First-principles data

Q: What does r2SCAN+rVV10 give for Ag$_{3}$Te$_{2}$Cl (P$\bar{1}$, triclinic)?
A: The number of electrons in occupied 4d states per Ag atom is 9.9, the centre of gravity of the occupied Ag 4d states with respect to the top of the valence band is -4.14 eV, the number of electrons in occupied 5s states per Te atom is 1.8, the centre of gravity of the occupied Te 5s states with respect to the top of the valence band is -11.67 eV, the number of electrons in occupied 5p states per Te atom is 4.4 and the centre of gravity of the occupied Te 5p states with respect to the top of the valence band is -3.18 eV.

Task: estimate the DFT (r2SCAN) result for Al$_{4}$Pt$_{4}$Th$_{3}$ (Immm, orthorhombic).
Answer: number of electrons in occupied 3p states per Al atom 2.1 and barycentre of the filled part of the Al 3p band referenced to the Fermi energy -3.26 eV

Q: What does r2SCAN+rVV10 give for C$_{19}$H$_{14}$F$_{2}$O$_{5}$ (P$\bar{1}$, triclinic)?
A: The number of electrons in occupied 2p states per C atom is 2.6, the centre of gravity of the occupied C 2p states with respect to the top of the valence band is -5.72 eV, the number of electrons in occupied 1s states per H atom is 0.7, the centre of gravity of the occupied H 1s states with respect to the top of the valence band is -6.22 eV, the number of electrons in occupied 2p states per O atom is 4.3 and the centre of gravity of the occupied O 2p states with respect to the top of the valence band is -5.47 eV.

Q: What does r2SCAN+rVV10 give for C$_{2}$H$_{10}$Ga$_{2}$Ge$_{4}$N$_{2}$O$_{12}$ (P$\bar{1}$, triclinic)?
A: The number of electrons in occupied 2p states per N atom is 3.9, the centre of gravity of the occupied N 2p states with respect to the top of the valence band is -6.25 eV, the number of electrons in occupied 1s states per H atom is 0.6, the centre of gravity of the occupied H 1s states with respect to the top of the valence band is -5.26 eV, the number of electrons in occupied 4s states per Ga atom is 0.5 and the centre of gravity of the occupied Ga 4s states with respect to the top of the valence band is -5.31 eV.

Task: estimate the r2SCAN+rVV10 result for C₃H₈AgN₅S₃ (#15).
Answer: number of electrons in occupied 4d states per Ag atom 9.9, centre of gravity of the occupied Ag 4d states with respect to the top of the valence band -2.65 eV, number of electrons in occupied 2p states per C atom 2.0, centre of gravity of the occupied C 2p states with respect to the top of the valence band -5.57 eV, number of electrons in occupied 2p states per N atom 4.0 and centre of gravity of the occupied N 2p states with respect to the top of the valence band -5.60 eV

Task: estimate the DFT (r2SCAN) result for Ta2VB6 (P6/mmm).
Answer: number of electrons in occupied 5d states per Ta atom 3.9, barycentre of the filled part of the Ta 5d band referenced to the Fermi energy -5.04 eV, number of electrons in occupied 3d states per V atom 3.9, barycentre of the filled part of the V 3d band referenced to the Fermi energy -2.78 eV, number of electrons in occupied 2p states per B atom 2.6 and barycentre of the filled part of the B 2p band referenced to the Fermi energy -6.49 eV

Task: estimate the r2SCAN+rVV10 result for rock-salt LaP (Fm-3m).
Answer: number of electrons in occupied 5d states per La atom 1.9, number of electrons in occupied 4f states per La atom 0.2, barycentre of the filled part of the La 4f band referenced to the Fermi energy -1.13 eV, number of electrons in occupied 3p states per P atom 4.0 and barycentre of the filled part of the P 3p band referenced to the Fermi energy -1.49 eV

Q: What does DFT (r2SCAN) give for Sn$_{2}$In$_{5}$Mg (Pbam, orthorhombic)?
A: The number of electrons in occupied 5s states per In atom is 1.4, the barycentre of the filled part of the In 5s band referenced to the Fermi energy is -4.58 eV, the number of electrons in occupied 5p states per In atom is 1.8, the barycentre of the filled part of the In 5p band referenced to the Fermi energy is -3.78 eV, the number of electrons in occupied 5s states per Sn atom is 1.6 and the barycentre of the filled part of the Sn 5s band referenced to the Fermi energy is -6.59 eV.

Task: estimate the DFT (r2SCAN) result for Co7Al3 (C2/m).
Answer: number of electrons in occupied 3d states per Co atom 7.8, barycentre of the filled part of the Co 3d band referenced to the Fermi energy -2.75 eV, number of electrons in occupied 3p states per Al atom 2.6 and barycentre of the filled part of the Al 3p band referenced to the Fermi energy -4.27 eV

Q: What does r2SCAN+rVV10 give for AlGaAg$_{2}$Te$_{4}$ (I$\bar{4}$, tetragonal)?
A: The number of electrons in occupied 5s states per Te atom is 1.7, the centre of gravity of the occupied Te 5s states with respect to the top of the valence band is -11.39 eV, the number of electrons in occupied 5p states per Te atom is 4.5 and the centre of gravity of the occupied Te 5p states with respect to the top of the valence band is -2.74 eV.

Task: estimate the DFT (r2SCAN) result for VTaP (Pnma, orthorhombic).
Answer: number of electrons in occupied 5d states per Ta atom 4.2, barycentre of the filled part of the Ta 5d band referenced to the Fermi energy -3.42 eV, number of electrons in occupied 3d states per V atom 4.1, barycentre of the filled part of the V 3d band referenced to the Fermi energy -2.42 eV, number of electrons in occupied 3p states per P atom 3.6 and barycentre of the filled part of the P 3p band referenced to the Fermi energy -5.69 eV

Task: estimate the r2SCAN+U result for V$_{2}$NaO$_{4}$ (C2/c, monoclinic).
Answer: number of electrons in occupied 3d states per V atom 3.0, centre of gravity of the occupied V 3d states with respect to the top of the valence band -3.46 eV, number of electrons in occupied 2p states per O atom 5.0 and centre of gravity of the occupied O 2p states with respect to the top of the valence band -4.47 eV

Q: What does DFT (r2SCAN) give for La3Au4Ga7 (C2/m)?
A: The number of electrons in occupied 4s states per Ga atom is 1.2, the barycentre of the filled part of the Ga 4s band referenced to the Fermi energy is -6.26 eV, the number of electrons in occupied 4p states per Ga atom is 2.1 and the barycentre of the filled part of the Ga 4p band referenced to the Fermi energy is -3.00 eV.

Q: What does DFT (r2SCAN) give for Bi$_{2}$RhCoTi$_{2}$ (Pm, monoclinic)?
A: The number of electrons in occupied 3d states per Ti atom is 2.8, the centre of gravity of the occupied Ti 3d states with respect to the top of the valence band is -1.66 eV, the number of electrons in occupied 3d states per Co atom is 8.1, the centre of gravity of the occupied Co 3d states with respect to the top of the valence band is -1.53 eV, the number of electrons in occupied 4d states per Rh atom is 8.4 and the centre of gravity of the occupied Rh 4d states with respect to the top of the valence band is -2.84 eV.

Q: What does r2SCAN+rVV10 give for C$_{4}$H$_{10}$Hg$_{2}$O$_{6}$P$_{2}$ (P2$_{1}$/c, monoclinic)?
A: The number of electrons in occupied 3p states per P atom is 1.3, the centre of gravity of the occupied P 3p states with respect to the top of the valence band is -5.53 eV, the number of electrons in occupied 2p states per O atom is 5.1 and the centre of gravity of the occupied O 2p states with respect to the top of the valence band is -3.23 eV.

Q: What does r2SCAN+rVV10 give for Th$_{3}$LiCs$_{3}$Te$_{8}$ (R$\bar{3}$m, rhombohedral)?
A: The number of electrons in occupied 5p states per Cs atom is 6.0, the centre of gravity of the occupied Cs 5p states with respect to the top of the valence band is -8.73 eV, the number of electrons in occupied 6d states per Th atom is 2.4, the number of electrons in occupied 5f states per Th atom is 0.6, the centre of gravity of the occupied Th 5f states with respect to the top of the valence band is -1.02 eV and the number of electrons in occupied 5s states per Te atom is 1.7.

Q: What does DFT (r2SCAN) give for Ga$_{2}$AuTi (P4/mmm, tetragonal)?
A: The number of electrons in occupied 4p states per Ga atom is 2.3 and the barycentre of the filled part of the Ga 4p band referenced to the Fermi energy is -4.02 eV.

Task: estimate the r2SCAN+U result for Ni$_{2}$MgO$_{3}$ (P$\bar{3}$m1, trigonal).
Answer: number of electrons in occupied 3d states per Ni atom 8.2, centre of gravity of the occupied Ni 3d states with respect to the top of the valence band -2.49 eV, number of electrons in occupied 2p states per O atom 5.3 and centre of gravity of the occupied O 2p states with respect to the top of the valence band -2.86 eV

Q: What does DFT (r2SCAN) give for SnGa$_{12}$Mg$_{6}$ (R$\bar{3}$, rhombohedral)?
A: The number of electrons in occupied 4s states per Ga atom is 1.3, the barycentre of the filled part of the Ga 4s band referenced to the Fermi energy is -5.99 eV, the number of electrons in occupied 4p states per Ga atom is 2.4, the barycentre of the filled part of the Ga 4p band referenced to the Fermi energy is -3.48 eV, the number of electrons in occupied 5s states per Sn atom is 1.5 and the barycentre of the filled part of the Sn 5s band referenced to the Fermi energy is -6.78 eV.

Task: estimate the r2SCAN+U result for Pu$_{3}$TlO$_{9}$ (P$\bar{1}$, triclinic).
Answer: number of electrons in occupied 5f states per Pu atom 4.8, centre of gravity of the occupied Pu 5f states with respect to the top of the valence band -1.98 eV, number of electrons in occupied 2p states per O atom 4.4 and centre of gravity of the occupied O 2p states with respect to the top of the valence band -3.02 eV

Q: What does DFT (r2SCAN) give for BaZn(CO3)2 (R-3)?
A: The number of electrons in occupied 2p states per O atom is 4.9 and the centre of gravity of the occupied O 2p states with respect to the top of the valence band is -3.08 eV.

Q: What does DFT (r2SCAN) give for Zr$_{6}$C$_{5}$ (C2/m, monoclinic)?
A: The number of electrons in occupied 4d states per Zr atom is 2.8, the number of electrons in occupied 2p states per C atom is 3.3 and the barycentre of the filled part of the C 2p band referenced to the Fermi energy is -2.84 eV.

Task: estimate the r2SCAN+rVV10 result for C$_{7}$H$_{6}$BNO$_{2}$ (P2$_{1}$/c, monoclinic).
Answer: number of electrons in occupied 2p states per O atom 4.9, centre of gravity of the occupied O 2p states with respect to the top of the valence band -3.90 eV, number of electrons in occupied 2p states per N atom 3.6 and centre of gravity of the occupied N 2p states with respect to the top of the valence band -3.33 eV

Q: What does DFT (r2SCAN) give for PtMg$_{5}$ (P$\bar{6}$2m, hexagonal)?
A: The number of electrons in occupied 5d states per Pt atom is 9.5 and the barycentre of the filled part of the Pt 5d band referenced to the Fermi energy is -3.16 eV.

Q: What does DFT (r2SCAN) give for Nb$_{2}$Ti$_{4}$C$_{3}$P$_{3}$ (C2/c, monoclinic)?
A: The number of electrons in occupied 3d states per Ti atom is 2.8, the barycentre of the filled part of the Ti 3d band referenced to the Fermi energy is -2.73 eV, the number of electrons in occupied 4d states per Nb atom is 4.1, the number of electrons in occupied 2p states per C atom is 3.3, the barycentre of the filled part of the C 2p band referenced to the Fermi energy is -3.60 eV and the number of electrons in occupied 3p states per P atom is 3.7.

Task: estimate the DFT (r2SCAN) result for Ga$_{2}$Ni$_{6}$Tm$_{3}$ (Im$\bar{3}$m, cubic).
Answer: number of electrons in occupied 4p states per Ga atom 2.5 and barycentre of the filled part of the Ga 4p band referenced to the Fermi energy -3.42 eV

Task: estimate the DFT (r2SCAN) result for Ni$_{2}$LaSb$_{2}$ (P4/nmm, tetragonal).
Answer: number of electrons in occupied 5s states per Sb atom 1.6, barycentre of the filled part of the Sb 5s band referenced to the Fermi energy -10.02 eV, number of electrons in occupied 5p states per Sb atom 3.5 and barycentre of the filled part of the Sb 5p band referenced to the Fermi energy -3.75 eV

Q: What does DFT (r2SCAN) give for CuPtTa (P$\bar{6}$m2, hexagonal)?
A: The number of electrons in occupied 5d states per Ta atom is 4.1, the barycentre of the filled part of the Ta 5d band referenced to the Fermi energy is -2.63 eV, the number of electrons in occupied 5d states per Pt atom is 8.9, the barycentre of the filled part of the Pt 5d band referenced to the Fermi energy is -4.02 eV, the number of electrons in occupied 3d states per Cu atom is 9.7 and the barycentre of the filled part of the Cu 3d band referenced to the Fermi energy is -3.03 eV.

Q: What does DFT (r2SCAN) give for NiIr4ZnGa2 (P4/mmm)?
A: The number of electrons in occupied 3d states per Ni atom is 8.6, the barycentre of the filled part of the Ni 3d band referenced to the Fermi energy is -2.70 eV, the number of electrons in occupied 5d states per Ir atom is 8.2, the barycentre of the filled part of the Ir 5d band referenced to the Fermi energy is -3.09 eV, the number of electrons in occupied 3d states per Zn atom is 10 and the barycentre of the filled part of the Zn 3d band referenced to the Fermi energy is -7.38 eV.

Q: What does DFT (r2SCAN) give for Al$_{5}$Ga$_{5}$Ag$_{2}$ (C2/m, monoclinic)?
A: The number of electrons in occupied 3p states per Al atom is 2.0 and the barycentre of the filled part of the Al 3p band referenced to the Fermi energy is -4.51 eV.

Q: What does DFT (r2SCAN) give for Hf$_{3}$C$_{2}$ (R$\bar{3}$m, rhombohedral)?
A: The number of electrons in occupied 5d states per Hf atom is 2.8, the number of electrons in occupied 2p states per C atom is 3.3 and the barycentre of the filled part of the C 2p band referenced to the Fermi energy is -3.26 eV.

Task: estimate the DFT (r2SCAN) result for Pd$_{2}$AcRbH$_{6}$ (C2/c, monoclinic).
Answer: number of electrons in occupied 4p states per Rb atom 6.0, centre of gravity of the occupied Rb 4p states with respect to the top of the valence band -11.49 eV, number of electrons in occupied 6d states per Ac atom 1.8, centre of gravity of the occupied Ac 6d states with respect to the top of the valence band -3.09 eV, number of electrons in occupied 5f states per Ac atom 0.4 and centre of gravity of the occupied Ac 5f states with respect to the top of the valence band -3.23 eV